Simulation summary

Q: What does LAK on r²SCAN geometries give for a Zn atom (neighbours O at 1.87 and 1.91 Å; nearest metal In at 2.91 Å; 1.84 Å from the defect) at an O vacancy with one H 3.8 Å away (charge 0; as H on metal; the missing O was bonded to 1 In and 2 Zn; the metals nearest to the vacant site are Zn at 1.8 Å, In at 1.9 Å, Zn at 2.1 Å, Zn at 2.5 Å and Zn at 3.2 Å) in low-density non-crystalline InGaZnO$_4$ (mass density 5.24 g/cm³) (remark: not checked against measurements; a learned potential made the glass; the isotropic part lacks core polarization; this form is never the stable one in HSE06)?
A: The Fermi contact term a$_{iso}$ for ⁶⁷Zn is 201 MHz, the zinc-67 principal hyperfine parameter A of smallest magnitude is 190 MHz, the intermediate-magnitude principal component of the zinc-67 hyperfine interaction is 195 MHz and the ⁶⁷Zn hyperfine principal value (largest in magnitude) is 217 MHz.

Q: What does HSE06 on r²SCAN geometries give for a Zn atom (neighbours O at 1.87, 1.94, 2.05 and 2.14 Å; nearest metal Ga at 2.91 Å; 2.15 Å from the defect) at an O vacancy with one H 3.1 Å away (charge 0; as H on metal; the missing O was bonded to 2 In and 2 Ga; the metals nearest to the vacant site are Zn at 2.2 Å, In at 2.2 Å, In at 2.3 Å, In at 2.5 Å and Ga at 3.6 Å) in amorphous In-Ga-Zn-O (In:Ga:Zn = 3:2:1) (remark: not checked against measurements; a learned potential made the glass; it may ionize in a larger cell; the isotropic part lacks core polarization; this form is never the stable one in HSE06)?
A: The Fermi contact term a$_{iso}$ for ⁶⁷Zn is 19.3 MHz, the zinc-67 principal hyperfine parameter A of smallest magnitude is 15.9 MHz, the intermediate-magnitude principal component of the zinc-67 hyperfine interaction is 19.5 MHz and the ⁶⁷Zn hyperfine principal value (largest in magnitude) is 22.6 MHz.

Task: estimate the HSE06 on r²SCAN geometries result for a Zn atom (neighbours O at 2.07, 2.08, 2.08 and 2.20 Å; H at 1.83 Å; nearest metal Zn at 3.10 Å; 1.72 Å from the defect) at an O vacancy holding one H (charge 0; as H on metal; the missing O was bonded to 2 Ga and 1 Zn; nearest metals Zn at 1.7 Å, Ga at 2.1 Å, Ga at 2.5 Å, Ga at 3.0 Å and Ga at 3.2 Å) in amorphous Ga-Zn oxide (Ga:Zn = 2:1) (remark: not checked against measurements; a learned potential made the glass; it may ionize in a larger cell; the isotropic part lacks core polarization; this form is never the stable one in HSE06).
Answer: Fermi contact term a$_{iso}$ for ⁶⁷Zn 96.0 MHz, zinc-67 principal hyperfine parameter A of smallest magnitude 93.0 MHz, intermediate-magnitude principal component of the zinc-67 hyperfine interaction 93.0 MHz and ⁶⁷Zn hyperfine principal value (largest in magnitude) 101 MHz

Task: estimate the LAK on r²SCAN geometries result for a Zn atom (neighbours O at 1.85, 1.87 and 2.10 Å; nearest metal Zn at 2.64 Å; 2.03 Å from the defect) at an O vacancy with one H 3.5 Å away (charge 0; as H on metal; the missing O was bonded to 1 Ga and 3 Zn; the metals nearest to the vacant site are Zn at 1.6 Å, Zn at 2.0 Å, Zn at 2.0 Å, Zn at 2.2 Å and Zn at 3.2 Å) in amorphous In-Ga-Zn-O (In:Ga:Zn = 2:1:3) (remark: not checked against measurements; a learned potential made the glass; the isotropic part lacks core polarization; this form is never the stable one in HSE06).
Answer: Fermi contact term a$_{iso}$ for ⁶⁷Zn 31.7 MHz, zinc-67 principal hyperfine parameter A of smallest magnitude 22.7 MHz, intermediate-magnitude principal component of the zinc-67 hyperfine interaction 28.1 MHz and ⁶⁷Zn hyperfine principal value (largest in magnitude) 44.2 MHz